Computed values

## bare Cu(111), reaction Ru(EtCp)2 → C14H17Ru* + H* (by C-H scission; Ru(EtCp)2 = bis(ethylcyclopentadienyl)ruthenium) at a full inhibitor layer of butylsilane (bound by SiH3(nBu) → SiC4H11* + ½ H2; 6.1 per nm²), 1.48 nm² cell, gas at 10 Pa
transition-state theory on r2SCAN+rVV10 results
remark: not checked against measurements; a surface atom is drawn up, over an unknown barrier; from a constrained structure, not a true saddle; the final products' energy is unknown; with estimated vibrations
log10 of the net rate per site in s⁻¹ at 150 °C, for this reaction in the absence of competing ones: -56.4
log10 of the net rate per site in s⁻¹ at 250 °C, for this reaction in the absence of competing ones: -45.8
log10 of the net rate per site in s⁻¹ at 350 °C, for this reaction in the absence of competing ones: -38.5

## Ru(0001), with a quarter layer of O in hcp hollows (2×2), reaction Ru(EtCp)2 → C14H17Ru* + H* (by C-H scission, on the surface's metal atoms; Ru(EtCp)2 = bis(ethylcyclopentadienyl)ruthenium) at a full inhibitor layer of (dimethylamino)trimethylsilane (bound by SiMe3(NMe2) → SiC3H9* + C2H6N*; 1.1 per nm²), 1.76 nm² cell
optB88-vdW//r2SCAN+rVV10 results
remark: not checked against measurements; the inhibitors move aside, over an unknown barrier
ETS relative to the separated reactants: 0.35 eV
activation barrier relative to the adsorbed state: 1.51 eV
shift of the transition-state energy by the inhibitor, inhibited less uninhibited surface, each at its best site: 1.28 eV
E(adsorbed products) − E(separated reactants): -0.50 eV

## Si(110) at 1 ML H coverage (one H on every top-layer Si), reaction Si-H* + MoOCl4 → Si-(MoOCl4·H)*, 1.25 nm² supercell, gas pressure 10 Pa
transition-state theory on HSE06-D3(BJ)//r2SCAN+rVV10 results
remark: r2SCAN+rVV10 missed its lab check on sticking probabilities; an electron probably moves on adsorption; its electronic state is in doubt; the path was followed in a higher electronic state; the product can fall back, so it assumes a further step that takes 1 s; with estimated vibrations
log10 of the net rate per site in s⁻¹ at 150 °C, for this reaction in the absence of competing ones: -4.9
log10 of the net rate per site in s⁻¹ at 250 °C, for this reaction in the absence of competing ones: -6.0
log10 of the net rate per site in s⁻¹ at 350 °C, for this reaction in the absence of competing ones: -6.8
log10 of the net rate per site in s⁻¹ at 450 °C, for this reaction in the absence of competing ones: -7.3

## amorphous Si3N4 with 4.3 NH2 and 4.3 NH per 100 Å² of surface, HfCl4 adsorbed on a full inhibitor layer of phenol (bound by phenol → C6H5O* + H*; 1.7 per nm²), less one molecule per cell,, lateral cell area: 1.16 nm²
HSE06-D3(BJ)//r2SCAN+rVV10 results
remark: not checked against measurements; one patch of a glass that a learned potential made; the slab has a lower form
molecular adsorption energy (negative if bound): -2.24 eV

## (111)-oriented TiN terminated by a full monolayer of NH instead of the next plane of nitrogen, tetrakis(tert-butoxo)hafnium adsorbed, lateral cell area: 1.47 nm²
rev-vdW-DF2//r2SCAN+rVV10 results
remark: not checked against measurements
molecular adsorption energy (negative if bound): -0.87 eV

## clean tungsten (110) surface, reaction Hf(NMe2)4 → C8H23HfN4* + H* (by C-H scission; Hf(NMe2)4 = tetrakis(dimethylamido)hafnium) at a full inhibitor layer of (tert-butyl)(dimethylamino)dimethylsilane (bound by SiMe2(tBu)(NMe2) → SiC8H20N* + ½ H2; 2.0 per nm²), less one molecule per cell,, lateral cell area: 1.48 nm²
rev-vdW-DF2//r2SCAN+rVV10 results
remark: not checked against measurements
E(adsorbed products) − E(separated reactants): -2.04 eV

## amorphous HfO2 with 6.7 OH per nm², tetrakis(ethylmethylamido)hafnium adsorbed on a full inhibitor layer of ethanol (bound by EtOH + OH* → C2H5O* + H2O; 5.9 per nm²), 1.19 nm² cell
transition-state theory on rev-vdW-DF2//r2SCAN+rVV10 results
remark: not checked against measurements; crowded by its periodic images; one patch of a glass that a learned potential made; with estimated vibrations
lg(k_des/s⁻¹), molecular desorption, T = 150 °C: 11.8

## adsorbate-free (010) face of NiSi (Miller indices referred to the Pnma cell with b shortest), reaction RuCp2 → C10H9Ru* + H* (by C-H scission; RuCp2 = bis(cyclopentadienyl)ruthenium), 1.13 nm² supercell, gas pressure 10 Pa
transition-state theory on rev-vdW-DF2//r2SCAN+rVV10 results
remark: this method missed its lab check on sticking probabilities; a higher saddle may lie on the way; crowded by its periodic images; the slab has a lower form; with estimated vibrations
log10 of the reverse rate constant in s⁻¹ at 250 °C: 4.9
log10 of the reaction probability per impingement at T = 250 °C: -0.1